Computed values

crystal & system & functional & d(C–H) [Å] & d(C–O) [Å] & d_C-C [Å] & vertical distance above the highest heavy atom of the adsorbate-free surface [Å] \\
\hline
bare (111)-oriented iridium surface & C atom (bonded to H, O and 2 C) of intact adsorbed iPrOH, θ = 0.98 nm⁻² & r2SCAN+rVV10 & 1.10 & 1.47 & 1.51 & 3.1 \\